DFT results

Cl6InSeTl [I-4, #82]
functional: TM
heat of formation: -0.73 eV per atom

InSe3Y [Pnma, #62]
functional: MACE-MPA-0 (machine-learned potential)
heat of formation: -1.12 eV per atom

Hf7ZrO4 [Cm]
functional: SevenNet-0 (machine-learned potential)
heat of formation: -1.71 eV per atom

BaO3 [Aea2, #41]
functional: r²SCAN
heat of formation: -1.47 eV per atom